Computed values

AcKSe2 (R-3m), -2% biaxial strain in the (0001) plane
functional: r2SCAN
energy relative to the unstrained cell: 6.476 meV/atom
mean in-plane stress, positive in tension: -1.522 GPa

Sr2AuAs (R-3m)
functional: r2SCAN
remark: without LO-TO splitting
highest zone-center phonon: 152 cm-1